Formula	Space group	System	Theory	Remark	Result
WReSe4	P-6m2	-	DFT-PBE	-	density of states within about 0.4 eV of the Fermi level 0.486 states/eV per atom
ZnCdSe2	P3m1	-	DFT-PBE	-	formation energy -0.64 eV/atom
cubic GaLi2Sb	Fm-3m, No. 225	-	PET-OMat-S (machine-learned potential)	-	formation energy -0.41 eV/atom
rhombohedral RbYbSSe	R3m, No. 160	-	DFT-PBEsol	doubtful	formation energy -1.55 eV/atom
rhombohedral Bi	R-3m	-	PBEsol+D3	doubtful: the k-mesh, or the interpolation on it, may be too coarse	density of states within about 0.4 eV of the Fermi level 0.204 states/eV per atom
Zn2PBr	-	atomically thin sheet	DFT-HSE06	-	theoretical smallest direct gap 1.275 eV
Fe6NiPt	P4/mmm	2 + 2 superlattice	DFT-PBEsol	-	magnetic moment 2.12 μB/atom
ferroelectric LN	R3c, No. 161	-	DFT-PBEsol	-	hole mass (harmonic mean over directions) 1.858 m_e
SnGeSi2O8	Pm	1 + 1 superlattice	DFT-r2SCAN	doubtful: it includes the strain energy of another functional's geometry	formation energy -2.29 eV/atom
VSe2	P-3m1	-	r2SCAN+rVV10	not the ground state	magnetic moment 0.34 μB/atom
orthorhombic NiCoFePd	Pmmm, No. 47	-	DFT-PBE	-	density 9.428 g/cm³; mean distance to the nearest neighbour 2.563 Å; lattice constant a 3.616 Å; lattice constant b 3.633 Å; lattice constant c 3.753 Å; mean distance from Co to its 12 nearest neighbours 2.593 Å
PdNiSiGe	P21	2 + 2 superlattice	MACE-MPA-0 (machine-learned potential)	-	formation energy -0.42 eV/atom
NiV2	Fm-3m	-	DFT-PBEsol	-	density 6.372 g/cm³; mean distance to the nearest neighbour 2.386 Å; lattice constant a 5.511 Å; mean distance from V to its 4 nearest neighbours 2.386 Å
VTe2 (vanadium ditelluride)	-	atomically thin sheet	DFT-PBE	-	largest spin moment on one atom 0.980 μB
SnSeTe	-	atomically thin sheet, two monolayers in the same orientation, tellurium above tin	DFT (LDA)	doubtful	work function 5.43 eV
orthorhombic NbZrCN	Pmm2, No. 25	superlattice, 4/4 stacking	WC	doubtful: it includes the strain energy of another functional's geometry	formation energy -1.31 eV/atom